Task: estimate the RPBE result for a thin film exposing the (101̄0) face of SnCu (about 7 Å thick).
Answer: density of electronic states g(E) within roughly 0.2 eV on either side of the Fermi level 0.521 states/eV per atom

Q: What does r²SCAN give for ordered Zr₀.₅Ti₀.₅C(112̄0) [No. 166] (6.4 Å film) (remark: doubtful)?
A: The density of electronic states g(E) within roughly 0.2 eV on either side of the Fermi level is 0.168 states/eV per atom.

Q: What does GGA-PBE give for Co3Si [P63/mmc]?
A: The density of electronic states g(E) within roughly 0.2 eV on either side of the Fermi level is 1.118 states/eV per atom.

Task: estimate the WC result for a (110) film of MgTaN2 (about 9 Å thick ({100} on the underlying cubic axes)).
Answer: density of electronic states g(E) within roughly 0.2 eV on either side of the Fermi level 0.172 states/eV per atom